DFT (r2SCAN) gives AgAuHf₄ in P4/mmm an imaginary dielectric function ε2 (interband only) at 0.5 eV of 30, an imaginary dielectric function ε2 (interband only) at 0.75 eV of 38, an imaginary dielectric function ε2 (interband only) at 1 eV of 36, an imaginary dielectric function ε2 (interband only) at 1.25 eV of 25, an imaginary dielectric function ε2 (interband only) at 1.5 eV of 26 and an imaginary dielectric function ε2 (interband only) at 2 eV of 18.
DFT (r2SCAN) gives BaGeZn in P6₃/mmc an imaginary dielectric function ε2 (interband only) at 3 eV of 13 and an imaginary dielectric function ε2 (interband only) at 5 eV of 7.0.